DFT results

CsLaGe2O6 (P4/mmm), on the lattice of CsLaSn2O6
functional: r2SCAN meta-GGA
D(E) averaged from about 0.2 eV below to about 0.2 eV above EF: 0.205 states/eV per atom

Ta3Ru4Zn (R-3m)
functional: DFT-LDA
D(E) averaged from about 0.2 eV below to about 0.2 eV above EF: 0.545 states/eV per atom

LaHgGa2Al4 (P4/mmm)
functional: DFT (PBEsol)
D(E) averaged from about 0.2 eV below to about 0.2 eV above EF: 0.341 states/eV per atom
G_Hill: 39.32 GPa
Young's modulus (Voigt–Reuss–Hill average): 100.6 GPa
C11: 103.8 GPa
C12: 58.43 GPa
C13: 56.48 GPa

Ca2Pd6Ga (C2/m), -1% uniaxial strain along [100]
functional: r2SCAN+rVV10
D(E) averaged from about 0.2 eV below to about 0.2 eV above EF: 0.334 states/eV per atom

Zr2TaS5Te (Cm), +1% biaxial strain in the (001) plane, other dimensions held
functional: rVV10
D(E) averaged from about 0.2 eV below to about 0.2 eV above EF: 0.465 states/eV per atom
E_strained − E_unstrained: 1.992 meV/atom
average in-plane stress (tensile positive): 1.296 GPa

SrAg4Zn (P-6m2)
functional: HSE06 hybrid DFT
remark: doubtful
D(E) averaged from about 0.2 eV below to about 0.2 eV above EF: 0.384 states/eV per atom

CaAuBi (P63mc), +3% biaxial strain in the (0001) plane
functional: DFT-LDA
D(E) averaged from about 0.2 eV below to about 0.2 eV above EF: 0.189 states/eV per atom

Pt (R-3m), +2% biaxial strain in the (0001) plane
functional: WC
D(E) averaged from about 0.2 eV below to about 0.2 eV above EF: 1.977 states/eV per atom
mean Fermi velocity ⟨vF⟩: 3.074 10⁵ m/s
average in-plane stress (tensile positive): 5.991 GPa